Calculated properties

Ca2Co2Cu in Immm
functional: SevenNet-l3i5 (machine-learned potential)
remark: doubtful: it relaxed to a cell whose proportions differ from the given one's by over 8%; without LO-TO splitting
highest optical phonon frequency at Γ: 237 cm⁻¹

Au6 Sb1 Ta1 in P4/mmm, #123
functional: r2SCAN meta-GGA
remark: without LO-TO splitting
highest optical phonon frequency at Γ: 137 cm⁻¹

Al4 As1 In1 N4 in I-4, #82
functional: PET-OMAD-S+D3(BJ) (machine-learned potential)
remark: without LO-TO splitting
highest optical phonon frequency at Γ: 673 cm⁻¹

Al4 Co2 Cu1 Ru1 in R-3m, #166
functional: MACE-MPA-0 (machine-learned potential)
remark: without LO-TO splitting
highest optical phonon frequency at Γ: 331 cm⁻¹